DFT results

Q: What does r2SCAN+D3(BJ)+SOC give for SiSn [P63mc] (-1.5% biaxial strain in the (0001) plane, other dimensions held)?
A: The strain energy Es is 6.570 meV per atom and the direction-averaged in-plane stress σip (positive for tension) is -2.704 GPa.

Q: What does PBEsol give for La2O2Se [P-3m1] (at 0.5 GPa) (remark: without LO-TO splitting)?
A: The highest phonon wavenumber at q = 0 (without LO–TO splitting) is 388 cm-1.

Task: estimate the LDA result for Ta2Fe3Ni [R-3m].
Answer: electronic DOS in a window of about ±0.4 eV centered on the Fermi energy 1.176 states/eV per atom, spin polarisation of the electronic states near the Fermi level 9.19 % and highest spin moment of any atom 1.134 μ_B

Task: estimate the HSE06 result for Au3NbTe4 [P-43m].
Answer: theoretical lowest direct bandgap 1.781 eV